Calculated properties

At the r²SCAN level, As2MnO6 (space group P-31m) shows an energy gain ΔE of the spin-spiral (SS) state vs. the lowest collinear state of 0.2 meV per magnetic atom.